Calculated properties

ordered In<sub>0.2</sub>Ga<sub>0.4</sub>Al<sub>0.4</sub>P (#119) was studied in r²SCAN, where its bulk modulus equals 85 GPa. PbN3Cl (P21/m) (+0.8% uniaxial strain along [001]) was studied in SG4, where its mean electronic relative permittivity equals 5.274 and its long-wavelength refractive index (mean over directions) equals 2.297. Within r²SCAN, MgHgZn2Te4 (I-42m) is found to have a density of 5.713 g/cm³, a mean distance to the nearest neighbour of 2.701 Å, a lattice constant a of 6.276 Å, a lattice constant c of 12.78 Å and a mean distance from the Te site to its 4 nearest neighbours of 2.736 Å. K2ZnZrS4 (P2/m) was studied in vdW-DF3-opt1, where its hole mass (harmonic mean over directions) equals 0.582 m_e. Within r²SCAN, B<sub>2</sub>S<sub>3</sub> (#36) (+1% uniaxial strain along [100], other dimensions held) is found to have an energy relative to the unstrained cell of 0.798 meV/atom and a uniaxial stress, positive in tension of 1.759 GPa. Within PBEsol, BiLi<sub>6</sub>Sb (#59) (2 + 2 superlattice) is found to have a bulk modulus of 32 GPa. Within HSE06, HgNa<sub>2</sub>Se<sub>2</sub> (#139) is found to have a calculated smallest direct gap of 2.341 eV. Within r²SCAN+D3(BJ), TiGeSi<sub>2</sub>O<sub>8</sub> (#71) is found to have a volume of 9 Å³/atom.